Calculated properties

At the GGA-PBE level, the HO-Si(O)(O)-O-Si-NH2 dimer model with +1% imposed strain shows a strain plus steric repulsion energy of -0.09 eV per dimer.

According to PBEsol, GaN: GaN with 1 C, 1 O and 1 H added, and 2 Ga and 1 N removed, structure 63786c has an energy change from the start of -14.36 eV.

At the HSE level, TlCuHfSe3 (Cmcm) shows a calculated Eg of 1.2 eV.

According to HSE (33% exact exchange) defect energies in mass action, GaAs (dopant: Be, doping density: 10^20.48/cm³, growth: 900 °C at anion share 0.72) has a log₁₀ of the valence-band hole concentration in cm⁻³ of 20.38, a log10 of the solubility limit in cm⁻³ of 19.87 and a chemical-potential supersaturation of 0.290 eV.